Computed values

formula & symmetry & functional & minimum distance from V to its nearest neighbors [Å] & longest V–neighbour distance in the first coordination sphere [Å] \\
\hline
V8CrMo3 & C2/m, #12 & r2SCAN & 2.516 & 3.066 \\
PrVOSe2 & C2/m, #12 & PBEsol & 1.963 & 2.533 \\